DFT results

N2O adsorbed on the clean GaN(10-10) surface, coverage 1.01 per nm², intact | r2SCAN+rVV10 | minimum O-Ga distance between adsorbate O and surface Ga 1.87 Å | nearest adsorbate N–surface N bond distance 1.45 Å | largest change in N–O bond distance upon adsorption 0.178 Å | largest adsorption-induced change in N-N bond length 0.118 Å